Computed values

an As vacancy near the interface of Al2O3 on In0.5Ga0.5As(110), 5.0 Å into the In0.5Ga0.5As from interface 1, the upper (110) face of In0.5Ga0.5As against Al2O3, at a site bonded to 2 Ga + 2 In
functional: HSE06
remark: one site in one model; shallow levels aren't counted; includes a wider rearrangement of the stack
preferred charge state in the p-type limit (Fermi level at the In0.5Ga0.5As VBM): 1 e
favored charge state under n-type-limit conditions, E_F = E_C of In0.5Ga0.5As: -1 e